{"formula": "melt-quenched amorphous 35.1In2O3·33.8SnO2·17.6ZrO2·13.5WO3", "xc": "r²SCAN with HSE06's shift", "remark": "a learned potential made the glass", "computed Tauc gap energy E_T [eV]": 3.21, "optical constant n at 633 nm": 2.115}
{"formula": "amorphous Zn63Ge20Sn17 oxide", "xc": "r²SCAN+rVV10", "remark": "a learned potential made the glass", "mass density ρ_m [g cm⁻³]": 5.548, "modulus of elasticity [GPa]": 89.3, "mean cation coordination number": 4.56, "average distance between bonded atoms [Å]": 1.967, "energy of formation from the elements [eV atom⁻¹]": -1.66}
{"formula": "melt-quenched amorphous Al0.58Zr0.42O0.734N0.651", "xc": "r²SCAN+rVV10", "remark": "a learned potential made the glass", "mass density ρ_m [g cm⁻³]": 4.338, "modulus of elasticity [GPa]": 165, "mean cation coordination number": 4.93, "average distance between bonded atoms [Å]": 2.005, "energy of formation from the elements [eV atom⁻¹]": -2.44}
{"formula": "melt-quenched amorphous 60.9HfO2·14.9La2O3·13.8TiO2·10.3SiO2", "xc": "r²SCAN with HSE06's shift", "remark": "a learned potential made the glass", "computed Tauc gap energy E_T [eV]": 4.66, "optical constant n at 633 nm": 2.051}